Calculated properties

Compound	Symmetry	Theory	Result
Y2SnGe2	P4/mbm	DFT-r2SCAN	theoretical VBM–CBM gap 0.00 eV
Co2CuAl3	P4/mmm, tetragonal	DFT-r2SCAN	λ at the reflectance dip 460 nm; reflectivity at the dip wavelength 39 %